At the PET-OMat-S (machine-learned potential) level, the potassium thallium copper chloride KTlCu2Cl4 [I222, #23] shows a compression modulus of 11 GPa.
According to r2SCAN+D3(BJ), a neutral Pd vacancy defect (Vac(Pd)) (4-fold site) in palladium zinc oxide Pd3ZnO6 [Cmmm, #65] (40 atoms per supercell) has a calculated HOMO-LUMO energy gap ΔEHL of 0.000 eV.
At the DFT (r2SCAN) level, a (100)-oriented surface of beryllium mercury sulfide BeHgS2 [Pna21, #33] (film 12.8 angstroms in thickness) shows an IP of 6.29 eV.
At the DFT (r2SCAN) level, substitutional Fe on the Mo site (Fe(Mo)) in W2MoAl intermetallic [Ama2, #40] (1-in-8 replacement) shows an energy of substitution of 1.50 eV.